DFT results

tetragonal YbAg2 (I4/mmm), (101) facet, Ag-terminated, with Yb beneath by DFT-r2SCAN -> direction-averaged surface stress (tensile positive) -0.5 N/m
hexagonal Zr5AgSb3 (P6_3/mcm), (0001) facet, terminated by a half layer of Zr2Ag, with Zr3Sb3 beneath by DFT-r2SCAN -> direction-averaged surface stress (tensile positive) 1.7 N/m
ErCo2Si2 (I4/mmm), (101) surface, ending in half a plane of Er over Co by DFT-r2SCAN -> direction-averaged surface stress (tensile positive) 0.4 N/m
tetragonal Ta2Ru (I4/mmm), (103) facet, Ta2Ru-terminated, with Ta2Ru beneath by DFT-r2SCAN -> direction-averaged surface stress (tensile positive) 4.4 N/m
Ni3Pt5 (P4/mmm), (100) surface, ending in half a plane of Ni2Pt2 over NiPt3 by DFT-r2SCAN -> direction-averaged surface stress (tensile positive) 3.6 N/m
monoclinic La4Pd10In21 (C2/m), (20-1) facet, In-terminated, with In and La beneath by DFT-r2SCAN -> direction-averaged surface stress (tensile positive) 0.8 N/m
hexagonal UCr6P4 (P-6m2), (11-20) facet, P-terminated, with 2 Cr beneath by DFT-r2SCAN -> direction-averaged surface stress (tensile positive) -0.3 N/m
weberite-type Pr3NbO7, (001) facet, terminated by a half layer of PrNb, with 2 O beneath by DFT-r2SCAN (remark: 4f levels left out) -> direction-averaged surface stress (tensile positive) 0.1 N/m
monoclinic Sc5TiN6 (C2/m), (010) facet, Sc2N2-terminated, with ScTiN2 beneath by DFT-r2SCAN -> direction-averaged surface stress (tensile positive) 0.7 N/m
orthorhombic ordered Hg0.75Cd0.25Te (Pmn2_1), (010) facet, Hg2Te2-terminated, with HgCdTe2 beneath by r2SCAN+rVV10 -> direction-averaged surface stress (tensile positive) 0.3 N/m
cubic SrBi3 (Pm-3m), (110) facet, terminated by a half layer of Bi, with SrBi beneath by r2SCAN+rVV10 -> direction-averaged surface stress (tensile positive) 0.5 N/m
tetragonal Nb4FeP (P4/mcc), (001) facet, terminated by a half layer of FeP, with 4 Nb beneath by DFT-r2SCAN -> direction-averaged surface stress (tensile positive) 2.2 N/m